Calculated properties

| formula | space group | functional | remark | magnetization M [μ_B/atom] |
|---|---|---|---|---|
| Nb1 O5 Ti2 | P1̄, #2 | r2SCAN+U | - | 0.00 |
| N2 Ni1 Ta1 | C2/m, #12 | DFT (r2SCAN) | the magnetic order is undecided | 0.00 |
| B1 I6 Na3 | C2/m, #12 | DFT (r2SCAN) | - | 0.00 |
| As2 Ba2 Hg1 | Cmc2₁, #36 | r2SCAN+rVV10 | - | 0.00 |
| Zn2(CO3)S | P2 | r2SCAN+rVV10 | - | 0.00 |
| As4 Co1 Fe1 Rh1 Sb1 | P1, #1 | r2SCAN+rVV10 | - | 0.00 |
| LiAgMgSiS4 | Pc | r2SCANh | - | 0.00 |
| Fe2 O5 V1 | P2₁/c, #14 | r2SCAN+U | - | 0.00 |
| Ge1 N4 Si2 | P6₃/m, #176 | DFT (r2SCAN) | - | 0.00 |
| ScMg3TiSb4 | Pm | r2SCAN+rVV10 | - | 0.00 |
| Cr1 Nd3 Sb1 Tb3 Te1 | P6̄, #174 | DFT (PBEsol) | 4f moments left out | 0.00 |
| Au2 Sb1 V1 | I4/mcm, #140 | r2SCAN+rVV10 | - | 0.00 |
| Ca2 O5 Ru1 | P2₁2₁2₁, #19 | DFT (r2SCAN) | - | 0.00 |
| Ca4SiO2 | Cmmm | DFT (r2SCAN) | - | 0.00 |
| Fe12 P7 Zr2 | P6̄, #174 | DFT (r2SCAN) | the magnetic order is undecided | 0.00 |
| Cr1 Rb2 Te2 | Cmce, #64 | r2SCAN+rVV10 | the magnetic order is undecided | 0.00 |
| Mg5Se3 | I4/mmm | r2SCAN+rVV10 | - | 0.00 |
| Bi2TeSe5 | P-1 | DFT (r2SCAN) | - | 0.00 |
| As2 Ba1 Ti1 | Cmce, #64 | DFT (r2SCAN) | - | 0.00 |
| SnGeS3 | C2/m | rev-vdW-DF2 | - | 0.00 |
| O5 Pt1 Se1 | P2₁/c, #14 | r2SCAN+rVV10 | - | 0.00 |
| Ca2 Cu1 In1 | Fmmm, #69 | DFT (r2SCAN) | - | 0.00 |
| Cu1 Na2 O2 | Immm, #71 | r2SCAN+U | - | 0.00 |
| KCu2Cl4F | P21/c | DFT (r2SCAN) | - | 0.00 |